Task: estimate the PET-OMat-S (machine-learned potential) result for Ni₂CoMn (C2/m) (remark: without LO-TO splitting).
Answer: highest optical phonon frequency at Γ 276 cm⁻¹

Task: estimate the AM05 result for In₅As₃S₃ (Pmm2) (remark: doubtful: it includes the strain energy of another functional's geometry).
Answer: enthalpy of formation -0.32 eV atom⁻¹